Simulation summary

Within GGA-PBEsol, the Ti$_{Ga}$ defect in zinc-blende GaAs (in the q = +1 charge state) (remark: from a small supercell, whose images affect the defect strongly) is found to have a direction-independent on-site spring constant k of titanium of 11.9 eV/Å². Within HSE06 hybrid DFT, interstitial Ti in 3C-SiC [F-43m] (charge +4) (remark: from a small supercell, whose images affect the defect strongly) is found to have a direction-independent on-site spring constant k of titanium of 45.4 eV/Å².